ScPd6Ga2 in C2/m, (010) surface, 6.7 Å film / r²SCAN / work function 4.45 eV
InGaAlN₃ in P6₃mc, No. 186, Ti_In, site fraction 1/8 / HSE (remark: doubtful) / net spin moment of the cell 0.500 μB / largest spin moment on one atom 0.272 μB
FePt₅Zn₄(110) in P4/mmm, No. 123, slab thickness = 4.0 Å / HSE / net moment 0.38 μB per atom
Ag₃ZnIn₈(111) in Pm-3m, No. 221, slab thickness = 3.8 Å / TASK / work function 3.83 eV
AlB2-type vanadium diboride, W_V, site fraction 1/8 / r2SCAN+SOC / density of states within about 0.4 eV of the Fermi level 0.371 states/eV per atom
TiAu₂Sn in P4/mmm, No. 123 / SOGGA11 / density of states within about 0.4 eV of the Fermi level 0.687 states/eV per atom
CsTlZn₂Sb₂(11-20) in P-3m1, No. 164, slab thickness = 6.8 Å / vdW-DF3-opt1 (remark: doubtful: it includes the strain energy of another functional's geometry) / surface energy 0.44 J/m²
Co₅Pt₃Ge₄ in Pm, No. 6 / GGA-PBEsol (remark: doubtful: the cell and its end members may not have kept one structure) / energy of mixing from Co2Ge and Pt2Ge in the Pnma structure 45.87 meV/atom